crystal  space group  method  nearest neighbours (Ni–Ni) [Å]  nearest neighbours (Cu–Cu) [Å]  nearest neighbours (Sr–Cu) [Å]
tetragonal SrNi₂Cu₄  I4/mmm  r2SCAN  2.45  2.46  2.74